Task: estimate the DFT-HSE06 result for PtCu2Ni3 (C2/m, no. 12) (remark: doubtful).
Answer: energy of mixing from NiPt and NiCu in the R-3m structure -109.8 meV/atom